First-principles data

Task: estimate the ωB97M-V//r²SCAN+rVV10 with a CCSD(T) cluster correction result for the reaction Cl* + H* → HCl(g) (recombinative desorption) with one atom from each of two neighbouring top atoms that aren't dimerised (SiH-Cl and SiH-H) on otherwise hydrogen-covered silicon (001)-(2×1) surface (2.36 nm² cell) (remark: not checked against measurements).
Answer: energy change of reaction, final state = separated products 0.94 eV, E_rxn, adsorbed final state, no desorption 0.79 eV and energy needed to release the adsorbed product into the gas phase 0.14 eV

Task: estimate the ωB97M-V//ωB97X-D3(BJ) result for PtBr(CO)(g) dissociating to PtBr(g) and CO(g) (remark: not checked against measurements).
Answer: 0 K bond dissociation energy 2.37 eV

Q: What does transition-state theory on PBE0-D3(BJ) give for the gas-phase reaction SiH2Cl2 → SiCl2 + H2 (remark: not checked against measurements)?
A: The log10 of the HPL rate constant k∞ in s⁻¹ at 200 °C is -19.1, the log10 of the HPL rate constant k∞ in s⁻¹ at 300 °C is -13.3 and the log10 of the HPL rate constant k∞ in s⁻¹ at 400 °C is -9.3.

Q: What does LAK + Boltzmann transport with a constant mean free path give for Lu3Pd2Ga9 (No. 71) (r2SCAN structure, axes a < b < c) (remark: not checked against measurements)?
A: The transverse orbital magnetoresistance Δρ/ρ at Bλ = 100 T nm (averaged over three axes) is 3.6 %, the transverse orbital magnetoresistance Δρ/ρ at Bλ = 1000 T nm (averaged over three axes) is 81 %, the longitudinal orbital MR (three-axis average, field × mean free path = 100 T nm) is 1.4 % and the longitudinal orbital MR (three-axis average, field × mean free path = 1000 T nm) is 19 %.